Compound & Symmetry & System & Functional & Remark & Result \\
\hline
Ag2MgSnS4 & P-42m & - & r2SCAN + spin-orbit coupling & The undoped crystal's own electrons and holes change the coefficient by 10 μV/K or more up to 10¹⁹ per cm³ at 900 K, and the second set's often at heavier doping and lower temperature too. Those values hang on the gap, and on giving electrons and holes the same relaxation time. r2SCAN usually makes a gap too narrow. HSE06 gives these bands a gap of 1.58 eV & intrinsic Seebeck coefficient at 600 K with DOS scattering -754 uV/K; intrinsic Seebeck coefficient at 900 K with DOS scattering -495 uV/K \\
Ca2Sc2Si2O & I4/mmm & electrons & r2SCAN + spin-orbit coupling & The undoped crystal's own electrons and holes change the coefficient by 10 μV/K or more up to 10²⁰ per cm³ at 300 K, up to 10²¹ at 600 K and up to 10²¹ at 900 K, and the second set's often at heavier doping and lower temperature too. Those values hang on the overlap, and on giving electrons and holes the same relaxation time. r2SCAN can close a real gap & Seebeck coefficient (1e+18 cm⁻³ doping, 300 K) -20 uV/K; Seebeck coefficient (1e+19 cm⁻³ doping, 300 K) -21 uV/K; Seebeck coefficient (1e+20 cm⁻³ doping, 300 K) -24 uV/K; Seebeck coefficient (1e+21 cm⁻³ doping, 300 K) -13 uV/K \\